DFT results

1. A-lanthana, Hf–H defect pair (Hf_La–Hᵢ), charge -1, spin 1/2, about Cs symmetry, nucleus: La with 7 O at 2.36 to 2.84 Å, 3.86 Å from the atom with the most spin: HSE06 (remark: hardly checked against measurements for such a metal; a lower, rearranged state exists; the cell is far too small for this state; the orbital term is left out, and may be large; the isotropic part lacks core polarization) ¹³⁹La isotropic hyperfine coupling constant -8.35 MHz, anisotropic HF constant b of ¹³⁹La (defined by A∥ = a + 2b) 4.54 MHz
2. HfZrO4 [Pc], La on Hf's site next to Ti on Hf's site, polar orthorhombic phase, Hf and Zr in alternate (001) planes, charge 0, spin 1/2, about C1 symmetry, nucleus: La with 8 O at 2.21 to 3.00 Å, part of the defect, 4.7 Å from the atom with the most spin: DD-PBE0 on HSE06 geometries (remark: hardly checked against measurements for such a metal; a lower, rearranged state exists; the isotropic part lacks core polarization) ¹³⁹La isotropic hyperfine coupling constant 22.6 MHz, anisotropic HF constant b of ¹³⁹La (defined by A∥ = a + 2b) 11.0 MHz